As3Ba3In (space group Pnma) by r2SCAN+rVV10 -> magnetic moment 0.00 μB per atom
SbSc3Te (space group Pnma) by PBEsol -> magnetic moment 0.00 μB per atom